Task: estimate the TM result for the Nb_{Ti} defect (site 1 of 2) in Ti3Rh2NiGaAl2 (No. 38) (dopant: Nb, 11.1%).
Answer: density of states within about 0.4 eV of the Fermi level 0.547 states/eV per atom

Q: What does r2SCAN-L give for the Sn_{Ge} defect in MnIrCoGe (No. 216) (dopant: Sn, 25%)?
A: The density of states within about 0.4 eV of the Fermi level is 0.288 states/eV per atom, the spin polarisation near the Fermi level is 88.02 %, the net spin moment of the cell is 20.01 μB and the largest spin moment on one atom is 3.481 μB.

Q: What does SCAN give for TiV2 (No. 227)?
A: The density of states within about 0.4 eV of the Fermi level is 2.206 states/eV per atom.

Task: estimate the PBEsol+D3(BJ) result for the Vac_{Al}⁰ defect (site 4 of 4) in CaMg3Al8 (No. 156) (simulation box of 36 atoms).
Answer: density of states within about 0.4 eV of the Fermi level 0.446 states/eV per atom

Q: What does LDA give for the Au_{Ag} defect in Ti3AgCu4 (No. 25) (substitution level 1/4)?
A: The density of states within about 0.4 eV of the Fermi level is 0.838 states/eV per atom.

Task: estimate the LDA result for the Ca_{Sr} defect (16-fold site) in Sr3Ag9Zn2 (No. 71) (dopant: Ca, 16.7%).
Answer: density of states within about 0.4 eV of the Fermi level 0.379 states/eV per atom

Task: estimate the rev-vdW-DF2 result for the I_{Se} defect in 2H-NbSe2 (No. 194) (substitution level 1/16) (remark: doubtful: the cells may differ in a second way, such as a distortion that only some of them made, so their differences needn't come from the stated change).
Answer: density of states within about 0.4 eV of the Fermi level 0.634 states/eV per atom

Q: What does HSE06 give for the N_{O} defect (site 2 of 2) in Mg2WMoO6 (No. 146) (substitution level 1/24)?
A: The density of states within about 0.4 eV of the Fermi level is 0.009 states/eV per atom, the net spin moment of the cell is 9 μB and the largest spin moment on one atom is 1.858 μB.

Q: What does r2SCAN+D3(BJ)-ATM give for KAg2 (No. 194)?
A: The density of states within about 0.4 eV of the Fermi level is 0.259 states/eV per atom.

Task: estimate the rMS-RPBEl result for Ga substituting for Al in PdNi4AlP (P4/mmm) (1 in 4).
Answer: density of states within about 0.4 eV of the Fermi level 0.293 states/eV per atom

Q: What does PBEsol give for CaYZn4 (No. 71)?
A: The density of states within about 0.4 eV of the Fermi level is 0.623 states/eV per atom.

Q: What does TM give for Ti substituting for Mn in TaMn4Rh (F-43m) (1 in 16) (remark: doubtful: the average over energy may be far from the value at the Fermi level itself, and can even change the other way)?
A: The density of states within about 0.4 eV of the Fermi level is 1.217 states/eV per atom.

Task: estimate the optPBE-vdW result for the Ni_{Co} defect (next to 4 Si) in Y2Co4Si3P (No. 99) (substitution level 1/16).
Answer: density of states within about 0.4 eV of the Fermi level 0.663 states/eV per atom, spin polarisation near the Fermi level 6.19 % and largest spin moment on one atom 0.274 μB

Task: estimate the PBEsol result for the Vac_{Ge}⁰ defect in CaCoPdGe2 (No. 119) (simulation box of 25 atoms).
Answer: density of states within about 0.4 eV of the Fermi level 0.652 states/eV per atom, spin polarisation near the Fermi level -5.58 %, net spin moment of the cell 0.801 μB and largest spin moment on one atom 0.467 μB

Q: What does HSE06 give for CrRh (No. 123)?
A: The density of states within about 0.4 eV of the Fermi level is 0.528 states/eV per atom.

Q: What does r2SCAN+rVV10 give for the Sn_{Al} defect (site 1 of 3) in Pd13Al9 (No. 164) (substitution level 1/18)?
A: The density of states within about 0.4 eV of the Fermi level is 0.294 states/eV per atom.

Q: What does r2SCAN+SOC give for the As_{Cu} defect in Cu2Al3 (No. 164) (substitution level 1/12)?
A: The density of states within about 0.4 eV of the Fermi level is 0.252 states/eV per atom.

Task: estimate the r2SCAN+rVV10 result for Pb substituting for Mg (site 2 of 3) in CaMg5Pt6 (Cmmm) (1 in 15).
Answer: density of states within about 0.4 eV of the Fermi level 0.236 states/eV per atom

Task: estimate the HSE12s result for MoSi2-type Ti2Pd (I4/mmm).
Answer: density of states within about 0.4 eV of the Fermi level 0.540 states/eV per atom

Task: estimate the r2SCAN result for a neutral Al-on-Ti antisite in TiRhCuAl (F-43m) (32-atom cell).
Answer: density of states within about 0.4 eV of the Fermi level 0.600 states/eV per atom

Q: What does r2SCAN give for Y3IrCu2Al3 (No. 189)?
A: The density of states within about 0.4 eV of the Fermi level is 0.775 states/eV per atom.

Task: estimate the r2SCAN result for the Al_{La}⁰ defect in LaAl3Ge2 (No. 194) (simulation box of 48 atoms).
Answer: density of states within about 0.4 eV of the Fermi level 0.391 states/eV per atom

Q: What does r2SCAN+SOC give for the Vac_{Zn}⁰ defect (site 1 of 2) in BaSr3Zn2 (No. 12) (simulation box of 36 atoms)?
A: The density of states within about 0.4 eV of the Fermi level is 1.142 states/eV per atom.

Q: What does LDA give for the Bi_{Se} defect (site 6 of 9) in Ti2Sn3SSe9 (No. 1) (substitution level 1/18)?
A: The density of states within about 0.4 eV of the Fermi level is 0.312 states/eV per atom.

Q: What does r2SCAN give for the Cu_{Fe} defect in V2MoFe (No. 123) (substitution level 1/8)?
A: The density of states within about 0.4 eV of the Fermi level is 0.701 states/eV per atom.

Q: What does r2SCAN give for the Bi_{In} defect in In3Te4 (No. 215) (substitution level 1/12)?
A: The density of states within about 0.4 eV of the Fermi level is 0.330 states/eV per atom.

Task: estimate the r2SCAN result for the Si_{Ge} defect (4-fold site) in Sr2AgGa4Ge3 (No. 21) (substitution level 1/9).
Answer: density of states within about 0.4 eV of the Fermi level 0.279 states/eV per atom

Q: What does r2SCAN give for the Cu_{Ni} defect (site 4 of 4) in TiMoNi4Si9 (No. 8) (substitution level 1/12)?
A: The density of states within about 0.4 eV of the Fermi level is 0.379 states/eV per atom.

Q: What does r2SCAN give for the Co_{Ni} defect in RuPtNi2Si8 (No. 2) (substitution level 1/6)?
A: The density of states within about 0.4 eV of the Fermi level is 0.224 states/eV per atom.

Q: What does optB88-vdW give for PtAg3 (No. 221)?
A: The density of states within about 0.4 eV of the Fermi level is 0.334 states/eV per atom.

Q: What does PBEsol give for the Mn_{Fe}⁰ defect in MnFeB2 (No. 38) (simulation box of 24 atoms)?
A: The density of states within about 0.4 eV of the Fermi level is 0.621 states/eV per atom, the spin polarisation near the Fermi level is -16.22 %, the net spin moment of the cell is 18.31 μB and the largest spin moment on one atom is 1.613 μB.

Task: estimate the optB86b-vdW result for Sb substituting for Si in La2Cr2CSi2 (I4/mmm) (25% Sb).
Answer: density of states within about 0.4 eV of the Fermi level 1.007 states/eV per atom